First-principles data

Task: estimate the HSE06 result for cation-codoped polar orthorhombic ZrO2 containing Sc (12.5% of cation sites) and Nb (12.5% of cation sites) (no applied stress, random alloy modelled by one Zr24Sc4Nb4O64 SQS, single-domain, axis convention: 1 the longest axis, 3 parallel to P on the fluorite-referenced branch) (remark: not checked against measurements).
Answer: elastic modulus C44 85 GPa, elastic modulus C55 72 GPa and elastic modulus C66 113 GPa

Task: estimate the ωB97M-V without VV10//ωB97X-D3(BJ) result for gaseous WF5(OSiMe3) (name: pentafluoro(trimethylsiloxo)tungsten).
Answer: permanent dipole moment 5.66 D